1. Al–Sn pair (neutral atoms, isolated), lowest electronic state found, head-on collision, by centre-of-mass energy: scalar-relativistic MP2 (remark: not checked against measurements) r_min(E = 1 eV) 1.944 Å, r_min(E = 3 eV) 1.815 Å, r_min(E = 10 eV) 1.589 Å, r_min(E = 30 eV) 1.309 Å, r_min(E = 100 eV) 1.017 Å, r_min(E = 300 eV) 0.783 Å
2. Cl–Ru pair (neutral atoms, isolated), lowest electronic state found, head-on collision, by centre-of-mass energy: scalar-relativistic CCSD(T) (remark: not checked against measurements) r_min(E = 1000 eV) 0.554 Å, r_min(E = 3000 eV) 0.3793 Å